[r²SCAN+U] MgMnGeO4 [Imma]: mean Bader basin volume (Mg) = 5.5 Å³, mean Bader basin volume (Mn) = 9.4 Å³, mean Bader basin volume (Ge) = 6.4 Å³, mean Bader basin volume (O) = 13.8 Å³
[r²SCAN] Sr2Ga3Al [Fmmm]: mean Bader basin volume (Sr) = 21.2 Å³, mean Bader basin volume (Ga) = 31.5 Å³, mean Bader basin volume (Al) = 20.7 Å³
[r²SCAN+rVV10] Ba4Sb2O [P2_1/m]: mean Bader basin volume (Ba) = 31.5 Å³, mean Bader basin volume (Sb) = 60.2 Å³, mean Bader basin volume (O) = 17.0 Å³
[r²SCAN+rVV10] BaPtAs [I41md]: mean Bader basin volume (Ba) = 24.7 Å³, mean Bader basin volume (Pt) = 26.6 Å³, mean Bader basin volume (As) = 23.9 Å³
[r²SCAN] Ta2Nb5Ga [I4/mmm]: mean Bader basin volume (Ta) = 18.5 Å³, mean Bader basin volume (Nb) = 17.4 Å³, mean Bader basin volume (Ga) = 18.3 Å³
[r²SCAN+rVV10] C18H20CuN6O14 [P-1]: mean Bader basin volume (Cu) = 10.0 Å³, mean Bader basin volume (C) = 8.8 Å³, mean Bader basin volume (O) = 15.3 Å³, mean Bader basin volume (N) = 7.9 Å³, mean Bader basin volume (H) = 5.0 Å³
[r²SCAN+U] Mg2Mn3O7 [P-1]: mean Bader basin volume (Mg) = 5.0 Å³, mean Bader basin volume (Mn) = 7.4 Å³, mean Bader basin volume (O) = 13.6 Å³
[r²SCAN] WNi4Ru [F-43m]: mean Bader basin volume (W) = 14.1 Å³, mean Bader basin volume (Ni) = 10.2 Å³, mean Bader basin volume (Ru) = 15.0 Å³
[r²SCAN] Sc3ZrSn [P21/m]: mean Bader basin volume (Sc) = 15.3 Å³, mean Bader basin volume (Zr) = 30.7 Å³, mean Bader basin volume (Sn) = 38.0 Å³
[r²SCAN] Mo2Co6P3 [Pmmn]: mean Bader basin volume (Mo) = 13.2 Å³, mean Bader basin volume (Co) = 10.1 Å³, mean Bader basin volume (P) = 12.9 Å³
[r²SCAN+rVV10] KTlZn2Cl8 [C2/m]: mean Bader basin volume (K) = 22.4 Å³, mean Bader basin volume (Tl) = 17.7 Å³, mean Bader basin volume (Zn) = 12.7 Å³, mean Bader basin volume (Cl) = 30.8 Å³
[r²SCAN] MgHf5Ir6 [Immm]: mean Bader basin volume (Mg) = 5.2 Å³, mean Bader basin volume (Hf) = 12.2 Å³, mean Bader basin volume (Ir) = 22.9 Å³
[r²SCAN] LaNi2GeP [P4/nmm]: mean Bader basin volume (La) = 19.5 Å³, mean Bader basin volume (Ni) = 13.0 Å³, mean Bader basin volume (Ge) = 16.8 Å³, mean Bader basin volume (P) = 17.8 Å³
[r²SCAN+rVV10] C17H10F6N2NiOS2 [P-1]: mean Bader basin volume (N) = 14.6 Å³, mean Bader basin volume (H) = 5.7 Å³, mean Bader basin volume (Ni) = 14.0 Å³, mean Bader basin volume (C) = 9.4 Å³, mean Bader basin volume (O) = 16.9 Å³, mean Bader basin volume (S) = 26.4 Å³
[r²SCAN] BaAl2Si2 [P-3m1]: mean Bader basin volume (Ba) = 27.7 Å³, mean Bader basin volume (Al) = 9.4 Å³, mean Bader basin volume (Si) = 37.4 Å³
[r²SCAN] Pd8PtAl2 [C2/m]: mean Bader basin volume (Pd) = 16.5 Å³, mean Bader basin volume (Pt) = 17.5 Å³, mean Bader basin volume (Al) = 5.8 Å³